Calculated properties

At the PBEsol level, Cr₂ZnN [P6₃/mmc, hexagonal] shows a magnetic moment per atom of 0.00 μ_B/atom.

At the r2SCAN level, LiMnTe2 [Pbcn] shows a magnetic moment per atom of 1.00 μ_B/atom.

At the r²SCAN+rVV10 level, Mn₃Si (trimanganese silicide) [I4/mmm, tetragonal] shows a magnetic moment per atom of 0.27 μ_B/atom.

At the r2SCAN level, FrRb₃O [Pm3̄m, cubic] shows a magnetic moment per atom of 0.00 μ_B/atom.

At the r²SCAN+rVV10 level, KC₁₂(PF₆) [P1̄, triclinic] shows a magnetic moment per atom of 0.00 μ_B/atom.

According to r2SCAN, ScGa5As [P2/m] has a magnetic moment per atom of 0.00 μ_B/atom.

At the r²SCAN+U+rVV10 level, NiSb3O6 [P2/c] shows a magnetic moment per atom of 0.00 μ_B/atom.

At the r2SCAN level, CaLaMgTaO₆ [R3, rhombohedral] shows a magnetic moment per atom of 0.00 μ_B/atom.

At the r2SCAN level, Ba₂CuO₂(BO₃) [C2/m, monoclinic] shows a magnetic moment per atom of 0.00 μ_B/atom.

At the r2SCAN level, In9B [P-1] shows a magnetic moment per atom of 0.00 μ_B/atom.

At the r2SCAN level, ScHf2ZrTaC5 [R3m] shows a magnetic moment per atom of 0.00 μ_B/atom.

At the r2SCAN level, Au₃AlO₄ [P1̄, triclinic] shows a magnetic moment per atom of 0.00 μ_B/atom.

According to r2SCAN, GaMo₃N₅ [P31m, trigonal] (remark: the magnetic order is undecided) has a magnetic moment per atom of 0.01 μ_B/atom.

According to r2SCAN, SrTi₂Si₂ [I4/mmm, tetragonal] has a magnetic moment per atom of 0.00 μ_B/atom.

According to r2SCAN, Cu₂TaAl [P2₁, monoclinic] has a magnetic moment per atom of 0.00 μ_B/atom.

At the r2SCAN level, Mn₂Pt₃S₆ [R3̄m, rhombohedral] shows a magnetic moment per atom of 0.73 μ_B/atom.